DFT results

ωB97M-V/SMD//B3LYP-D4 run on NH3-aided aqueous reaction of water with the SiO2 model cluster Si(OH)F2-OSiH3 that breaks the Si–O bond, 3 further explicit waters, etchant at 1 mol/L, associative path (remark: this method missed its lab check) finished: electronic part (gas phase) of the Gibbs activation barrier at 25 °C = 75.5 kJ/mol, implicit-solvent correction to the activation free energy at 25 °C = -5.9 kJ/mol, ΔZPE term of the free-energy barrier ΔG‡ at 25 °C = -7.6 kJ/mol, ΔH‡_thermal (25 °C, excl. ZPE) = -2.1 kJ/mol, −TΔ‡S (25 °C) = 4.0 kJ/mol